Simulation summary

With r2SCANh, we obtain for CaPb15Tm8Sb8O48 (P1, #1) an E_f of -2.1 eV per atom.

With r²SCAN, we obtain for Hg13Cd2 (R-3m, #166) an E_f of 0.0 eV per atom.

With r²SCAN, we obtain for Zr2Ni3Si (P63/mmc, #194) an E_f of -0.6 eV per atom.

Calculations on Ni17O4(AsO6)2(AsO4)4 (P2/m) with r2SCAN+U yield an E_f of -1.4 eV per atom.

Calculations on Ag2HgGeTeS3 (P1) with r2SCAN+rVV10 yield an E_f of -0.2 eV per atom.

Calculations on Sb2F7 (P21/m, #11) with r²SCAN yield an E_f of -2.5 eV per atom.

Calculations on Zn2GeTe4 (I-4, #82) with HSE06 yield an E_f of -0.4 eV per atom.

With r²SCAN, we obtain for SrMgO2 (P4/mmm, #123) an E_f of -2.6 eV per atom.

With HSE06, we obtain for SrGeO3 (Pm-3m, #221) an E_f of -2.3 eV per atom.

With r2SCAN+rVV10, we obtain for Ag2SnTe2Se (Cmc21, #36) an E_f of -0.2 eV per atom.

With r²SCAN, we obtain for TlSe-type In0.5Ga0.5Se an E_f of -0.6 eV per atom.

Calculations on Sc2GeTe4 (C2/m, #12) with r²SCAN yield an E_f of -1.0 eV per atom.

Calculations on La3Cr2N6 (I4/mmm, #139) with PBEsol yield an E_f of -1.2 eV per atom.

Calculations on Na6In5SnSb6 (P31m, #157) with r²SCAN yield an E_f of -0.3 eV per atom.

Calculations on Ni2PtGa (P4/mmm) with r²SCAN yield an E_f of -0.4 eV per atom.

With HSE06+D3, we obtain for In2SiS (I-42d) an E_f of -0.2 eV per atom.